Simulation summary

| Compound | Symmetry | System | Method | Remark | Surface energy γ [J/m²] |
|---|---|---|---|---|---|
| Y7Pd2Se2 (0 1 0) surface | No. 44 | 22.7 Å thick | MS-PBEl | doubtful: it includes the strain energy of another functional's geometry | 1.4 |